DFT results

According to DFT-PBEsol, 4-atom Zn cluster on the clean buckled-dimer Si(100)-p(2×2) surface (best structure from the search, no reaction with the substrate) (remark: the same calculation in r2SCAN+rVV10 missed its lab check; may include a change of the surface itself) has a ΔE for detaching one adatom to infinite separation on the surface of 0.24 eV.